Simulation summary

- CV3 (100) (space group Pmmn), 4.1 Å thick film: DFT (PBEsol) surface energy 2.71 J/m2
- Ge6HfV6 (10-11) (space group P6/mmm), 3.9 Å thick film: r2SCAN meta-GGA surface energy 1.73 J/m2
- AlRh2Ta (100) (space group I4/mmm), 4.0 Å thick film: DFT (PBEsol) surface energy 2.49 J/m2
- Sr2SnS3 (space group C2/c), (001) surface, 11.9 Å film: PET-OMat-S (machine-learned potential) surface energy 0.39 J/m2